compound & symmetry & method & result \\
\hline
CaLaZn$_2$Si$_2$ & P-3m1 & r2SCAN & wavelength of the reflectance dip 460 nm; R$_{min}$ at the reflectivity dip 40 % \\
AgMn$_2$S$_4$ & P2/m & r2SCAN & modulus of rigidity (G) 18.5 GPa; elastic modulus (E) 49.4 GPa; lateral contraction ratio ν 0.34; crystallographic density D$_x$ 4.28 g/cm³; modulus of hydrostatic compression 45.0 GPa; universal anisotropy index A^U 4.9 \\